At the PBE+U level, Mg$_2$FeIrO$_6$ in P2$_1$/c shows a net moment of 0.30 μB/atom. At the DFT (r2SCAN) level, Sr$_2$Mn$_2$O$_5$ in Pbam (spins ferromagnetic) shows a net moment of 0.89 μB/atom. According to RPBE, La$_2$Mn$_2$N$_3$Cl$_3$ in P$\bar{6}$m2 has a net moment of 0.74 μB/atom. According to revPBE, MgMn$_5$S$_3$Se$_3$ in P3m1 (on the lattice of MgCd5S3Se3) has a net moment of 2.08 μB/atom.